Calculations on Ru3Ni in Immm with TPSS (remark: doubtful: it includes the strain energy of another functional's geometry) yield a formation energy from the elements of 0.3 eV per atom.

With r²SCAN+D3(BJ), we obtain for monoclinic Ge1 N4 Sn1 Zn2 in Pc a formation energy from the elements of -0.3 eV per atom.

With SevenNet-0+D3(BJ) (machine-learned potential), we obtain for orthorhombic Al2 La1 Lu1 O6 in Pmma (Pmma ordered phase, 67% dissimilar pairs) a formation energy from the elements of -3.4 eV per atom.

With DFT (LDA), we obtain for rhombohedral Cl6 Mn1 Pb1 in R3 (remark: doubtful: it includes the strain energy of another functional's geometry) a formation energy from the elements of -1.1 eV per atom.